Simulation summary

1. fluorinated monoclinic HfO2(-111), with 18.3 F per nm², reaction Hf* + 4 F* + 3 HBr(g) → Hf vacancy + HfFBr3(g) + 3 HF(g) at a top Hf atom (originally bonded to already come out onto the surface, 6.3 Å from its site, and has 6 F), in a rebuilt form of the surface, 1.31 nm² cell: ωB97M-V//r2SCAN+rVV10 (remark: r2SCAN+rVV10 missed its lab check on which materials etch; the surface has many rebuilt forms, and lower ones may exist; the surface is metastable, as it has a lower form) overall reaction energy per removed atom 3.51 eV
2. InF$_{3}$ surface with (01$\bar{1}$2) orientation, reaction In* + 3 F* + 3 HCl(g) → In vacancy + InCl3(g) + 3 HF(g) at a top In atom (originally bonded to 6 F), cell area 1.17 nm²: ωB97M-V//r2SCAN+rVV10 (remark: r2SCAN+rVV10 missed its lab check on which materials etch) overall reaction energy per removed atom 2.97 eV